| Compound | Symmetry | Case | Theory | Specific surface energy [J m⁻²] |
|---|---|---|---|---|
| CoV | P63/mmc | (10-10) surface, 12.2 Å thick layer | PBEsol | 3.2 |